Simulation summary

otherwise H-covered Si(110), band of the bend of SiH bonded to three Si (4 modes per cell) at the reacting site before the step SiH2Cl2(g) → SiH2Cl* + Cl* (at two bonded surface atoms (bare Si and bare Si)), 1.3 nm² cell / DFT (PBEsol) (remark: not checked against measurements) / IR intensity per cell from the dynamic dipole normal to the surface 1.4 km/mol
amorphous Si3N4 with 4.3 F and 4.3 NH per nm², band of the N-H stretch of weakly hydrogen-bonded NH bonded to two Si (one mode per cell), cell covering 1.2 square nanometres / r2SCAN+rVV10 (remark: not checked against measurements; one small patch, and a learned potential made the glass) / IR intensity per cell from the dynamic dipole normal to the surface 16 km/mol
a-SiO2 with 4.1 surface OH sites per nm², band of the umbrella of CH3 bonded to Si (3 modes per cell) at the reacting site after the step O-H* + SiMe3(OEt) → O-SiMe3* + EtOH, cell covering 1.5 square nanometres / DFT (PBEsol) (remark: not checked against measurements; one small patch, and a learned potential made the glass; the product may have lower forms; rough, from few k-points) / per-cell infrared absorption intensity summed over x and y in the surface plane 91 km/mol
GaN(0001) with three OH and one H2O per four surface Ga atoms (one adsorbate on each), band of the wag of OH2 bonded to Ga (mixed with the bend of OH bonded to Ga; the higher in wavenumber of 2 such; 2 modes per cell), cell covering 1.0 square nanometres / DFT (PBEsol) (remark: not checked against measurements; the slab has an unscreened polarization field) / IR intensity per cell from the dynamic dipole normal to the surface 170 km/mol